First-principles data

Calculations on VRh (Cmmm, #65) ((100)-plane biaxial strain: +4.5%) with PBEsol yield a lowest optical-branch frequency at the BZ center (negative for an imaginary mode) of 121.0 cm^-1.
Calculations on LiCuSi4P6 (Cm, #8) with PET-MAD-S 1.6 (machine-learned potential) yield a transverse sound velocity vt of the polycrystalline aggregate of 3.965 km/s and an elastic Debye temperature θD of 498.0 K.